Calculated properties

With PBEsol on HSE06 geometries, we obtain for the Cd_Si defect in c-silicon (charge -1, spin 1/2, about Cs symmetry, nucleus: Si with 4 Si at 2.35 to 2.36 Å, 3.72 Å from the atom with the most spin) (remark: sensitive to the k-mesh) a site spin magnetisation (Voronoi-cell integration) of 0.028 electrons.

Calculations on LiMgPdSb (F-43m) (r2SCAN structure) with PBEsol + Boltzmann transport with a constant relaxation time (remark: the same calculation in r2SCAN missed its lab check on Hall coefficients for a constant mean free path; the lattice has imaginary phonons at 295 K in one or more functionals) yield an ordinary low-field Hall coefficient R_H at 295 K (negative for electrons) of 11.6 ×10⁻¹⁰ m³/C.

Calculations on bare m-ZrO2(-111) with adsorbed PH3 (coverage 0.75 per nm², intact) with r2SCAN+rVV10 yield a net charge of the adsorbed species by Bader partitioning of 0.07 e and a vacuum level shift upon adsorption of -0.45 eV.

With B2GP-PLYP-D3(BJ)//ωB97X-D3(BJ), we obtain for gaseous PdCl⁺ (triplet, cation of: palladium monochloride) (remark: the singlet is spin-contaminated, so the true gap is probably about twice this) a ΔE_elec(singlet − triplet) of 0.16 eV.

With HSE06 on r2SCAN+rVV10 geometries, we obtain for antipolar orthorhombic (Pbca) ZrO2 doped with 12.5 cat.% La, charge-compensated by oxygen vacancies on 3.12% of the O sites (stress-free, one quasi-random Zr28La4O62 cell) (remark: not checked against measurements) a theoretical bandgap (counting any defect levels) of 5.16 eV.

With ωB97M-V//PBE0-D3(BJ), we obtain for the gas-phase reaction Ti(iPr)(OMe)3 → TiH(OMe)3 + propene (remark: not checked against measurements) a ΔH_rxn at 298 K of 108.0 kJ mol⁻¹, a free energy change ΔG for the reaction at 298 K, 1 bar of 60 kJ mol⁻¹, a free energy change ΔG for the reaction at 500 K, 1 bar of 25 kJ mol⁻¹ and a free energy change ΔG for the reaction at 700 K, 1 bar of -10 kJ mol⁻¹.

Calculations on the B_i defect in 2H-tungsten diselenide with hybrid DFT (HSE06) (remark: a lower state may be missing; a charge may not be stable; this method missed its lab check) yield a (1+/0) level relative to the valence band maximum of 0.54 eV, a (1+/0) level's depth below the conduction band minimum of 0.97 eV, a (0/1−) level relative to the valence band maximum of 0.77 eV and a (0/1−) level's depth below the conduction band minimum of 0.74 eV.

Calculations on polar orthorhombic (space group No. 29) Hf0.5Zr0.5O2 with Sn on 6.25% of cation sites and uncompensated V_O on 3.12% of the O sublattice (stress-free, one quasi-random Hf15Zr15Sn2O62 cell, single domain, axis 1 the long one and 3 along the polarization as counted from fluorite) with hybrid DFT (HSE06) (remark: not checked against measurements) yield an elastic tensor component C11 of 322 GPa, an elastic tensor component C22 of 364 GPa, an elastic tensor component C33 of 364 GPa, an elastic tensor component C23 of 117 GPa, an elastic tensor component C13 of 88 GPa and an elastic tensor component C12 of 113 GPa.

With LAK on r2SCAN geometries, we obtain for an In atom (bonded to 5 O; to 6 O without the defect; 2.42 Å from the defect) at an O vacancy holding two H (charge 0; as two H on metals; the missing O was bonded to 3 In and 1 Zn; nearest metals In at 2.1 Å, In at 2.3 Å, Zn at 2.3 Å, In at 2.4 Å and Zn at 2.9 Å) in amorphous InGaZnO4 (remark: such values missed their lab check, which had only other elements; a learned potential made the glass; includes a lasting rearrangement of the glass) a ¹¹⁵In NMR quadrupolar coupling parameter C_Q of -162 MHz.

Calculations on interstitial H at the interfaces of Si3N4 on both polar surfaces of Al0.25Ga0.75N (1.2 Å into the Al0.25Ga0.75N from interface 1, the metal face, (0001), of Al0.25Ga0.75N against Si3N4, bonded to 1 N at charge +1, bonded to 2 Al + 1 Ga at charge -1) with TASK (remark: one site in one model; its depth differs with its charge; the same calculation in HSE06 missed its lab check) yield a thermodynamic charge transition level ε(+1/-1) referenced to the Al0.25Ga0.75N valence band maximum of 2.59 eV.

Calculations on the P_Si–V_N center in beta-silicon nitride (P63/m) (charge +2, on the N site with 3 Si at 1.73 to 1.74 Å, atom: Si with 3 N at 1.70 to 1.73 Å, 1.8 Å from the defect) with DFT (r2SCAN) (remark: the vacancy's electrons may be shared out unevenly) yield a ground-state q_Bader(Si) of 2.69 e and a change in Si Bader charge relative to the perfect crystal of -0.39 e.

With RPBE-D3//r2SCAN+rVV10, we obtain for NiCp2 adsorbed on α-cristobalite SiO2(101) with 4.9 single silanols per nm² (coverage 0.61 per nm², intact) (remark: the same calculation in r2SCAN+rVV10 missed its lab check) an E_ad (negative values indicate attraction to the surface) of -0.56 eV.

With DD-RSH-CAM, we obtain for the Cd_Al defect in alpha-aluminium fluoride (remark: this charge state isn't settled) a distance between Cd and its nearest neighbor F in the +1 charge state of 1.95 Å, a Cd displacement from the ideal lattice site, charge state +1 of 0.01 Å, a distance between Cd and its nearest neighbor F in the 0 charge state of 1.94 Å, a Cd displacement from the ideal lattice site, charge state 0 of 0.01 Å, a distance between Cd and its nearest neighbor F in the -1 charge state of 2.10 Å and a Cd displacement from the ideal lattice site, charge state -1 of 0.00 Å.

Calculations on the elementary step CH3C(CH2)NH* + * → CH3C(CH2)N* + H* on NiSi2(111) with Si termination with r2SCAN+rVV10//rev-vdW-DF2 (remark: not checked against measurements) yield a reaction energy at infinite separation of the adsorbed species of 0.07 eV.

With r2SCAN+rVV10//rev-vdW-DF2, we obtain for CCHCH(O)CH2CC* + O* -> CCCH2CH(O)CC* + OH* on W (110) (remark: not checked against measurements) a reaction energy at infinite separation of the adsorbed species of 1.04 eV.

With DFT (r2SCAN), we obtain for interstitial H near the interface of SiO2 on Si0.75Ge0.25(110) strained to Si (0.6 Å into the Si0.75Ge0.25 from interface 2, bonded to 1 O at charge +1, bonded to 1 Si at charge -1) (remark: one site in one model; a metastable level in HSE06; the same calculation in HSE06 missed its lab check) a thermodynamic charge transition level ε(0/-1) referenced to the Si0.75Ge0.25 valence band maximum of 0.07 eV.

With LAK + a wind-force scattering model, we obtain for the impurity-diffusion jump of one gallium atom into a neighboring tantalum vacancy in tantalum (Ta) (Im-3m) (2.86 Å jump with fractional vector 0.5, 0.5, 0.5) (remark: the same calculation in r2SCAN missed its lab check; its sign is often wrong in transition metals) a wind effective charge–resistivity product K for current along the hop direction (negative if the atom is pushed with the electrons) of 67 micro-ohm cm.

Calculations on absorbed moisture (a single H2O, molecular or as two -OH groups) in amorphous indium-gallium-zinc oxide with a metal atom ratio of 2:1:3 (mean over sites beside voids) with HSE06 (relaxed in HSE06) (remark: a learned potential made the glass; not checked against measurements, and a related check on crystals missed) yield an energy of the hydroxyl pair with respect to the undissociated molecule of -0.85 eV.

Calculations on an O atom (bonded to 3 Zn at 1.82 to 1.92 Å) in amorphous oxide with a metal composition of In:Ga:Zn = 2:2:1 (defect-free, quenched sample 8) with HSE06 on r2SCAN geometries (remark: such values missed their lab check; a learned potential made the glass) yield a ¹⁷O NMR quadrupolar coupling parameter C_Q of 5.29 MHz.

Calculations on an O atom (bonded to 1 Ga and 2 Zn; 3.96 Å from the defect) at interstitial H (charge +1; as a hydroxyl; nearest metals Ga at 2.2 Å, Zn at 2.4 Å, Zn at 2.5 Å, Zn at 2.6 Å and Ga at 2.7 Å) in gallium zinc oxide (amorphous, 1 Ga per 1 Zn) with DFT (r2SCAN) (remark: such values missed their lab check; a learned potential made the glass) yield a ¹⁷O NMR quadrupolar coupling parameter C_Q of 4.34 MHz and an electric field gradient asymmetry parameter of 0.82.

With transition-state theory on ωB97M-V//r2SCAN+rVV10, we obtain for the reaction CH3* + H* → CH4(g) (recombinative desorption) at the two atoms of one dimer (Si-CH3 and Ge-H) on 2×1-reconstructed Si(001), otherwise H-terminated (2.36 nm² cell) (remark: r2SCAN+rVV10 missed its lab check on barriers; a higher saddle may lie on the way; other bonds change too; the surface rearranged as it relaxed) a log10 of k in 1/s for the activated step at a temperature of 400 °C of -7.6, a log10 of k in 1/s for the activated step at a temperature of 600 °C of -2.7, a log10 of k in 1/s for the activated step at a temperature of 800 °C of 0.3 and a log10 of k in 1/s for the activated step at a temperature of 1000 °C of 2.4.

Calculations on a Si atom (bonded to 3 O at 1.62 to 1.64 Å; 1.5 Å from the defect's centre; 5.5 Å into the amorphous SiO2 from the interface) at an O vacancy (charge 0; 5.9 Å into the amorphous SiO2 from the interface) in a stack of a-Al2O3-coated a-SiO2 with hybrid DFT (HSE06) (remark: one small model of the interface) yield a net charge on Si from ground-state IAO population analysis of 1.43 e.

With ωB97X-D3(BJ), we obtain for gaseous Si(NH2)(OMe)2⁺ (singlet, cation of: amidodimethoxosilicon) a charge on the Si atom from Hirshfeld population analysis (HPA) of 0.80 e, an amido ligand charge (Hirshfeld) of 0.10 e and a Hirshfeld charge per OMe ligand of 0.05 e.

With ωB97M-V/C-PCM//B3LYP-D4, we obtain for the aqueous GeH(SiH3)(OH)-SiH3 + OH⁻ reaction (Ge–Si cleavage, SiGe cluster model) (3 further explicit waters, etchant at 1 mol/L, associative path) (remark: this method missed its lab check) a relative Gibbs energy of the post-reaction complex (25 °C, separated reactants as zero) of -5.5 kJ mol⁻¹.